First-principles data

formula	symmetry	case	theory	remark	result
HfSiSe(100) surface	P4/nmm	7.2 Å thin film	revTPSS	doubtful: the gap is so narrow that the bands may be crossed or inverted	computed band gap 0.1 eV
PdNiSi2	Pmn21	(100) surface, 6.8 Å film	DFT (PBEsol)	-	work function 4.7 eV
ordered PbS0.8Te0.2	I4/m	neutral tellurium-on-sulfur antisite defect, 30-site supercell, all Δμ = 0 relative to the elemental phases	DFT (PBEsol)	-	formation energy 0.5 eV
Co2ZrSi2(100) surface	I4/mmm	7.4 Å thin film	DFT (PBEsol)	-	surface energy 2.9 J/m²
In4AsP3	P-43m	-	MACE-MPA-0 (machine-learned potential)	-	volume 27 Å³ per atom
alpha-Pt2Si(100) surface	-	9.9 Å thin film	DFT (PBE)	-	mean distance to the nearest neighbour 2.461 Å; distance between the film's outermost nuclei 8.032 Å; shortest distance between two atoms 2.428 Å
Mg5ZnO6	C2/m	-	DFT (PBE)	-	volume 10 Å³ per atom
cubic CaF2	-	neutral calcium self-interstitial, 24 atoms/cell	DFT (PBE)	-	largest shift of a host atom 0.319 Å
Zn6STe5	P-4m2	neutral zinc self-interstitial, 24 atoms/cell	HSE06 hybrid DFT	-	computed gap between filled and empty levels 0.000 eV
ordered Cs0.5Rb0.5F(11-20) surface	R-3m	6.3 Å thin film	DFT (PBE)	-	ionization energy 5.0 eV
Ta2PdS6	C2/m	-	PBE+D3(BJ)	doubtful: the k-mesh, or the interpolation on it, may be too coarse	density of states within about 0.2 eV of the Fermi level 0.137 states/eV per atom
BaSrTiO4	I4mm	-	DFT (PBEsol)	doubtful	lowest optical phonon at the zone centre (negative if imaginary) 68.48 cm⁻¹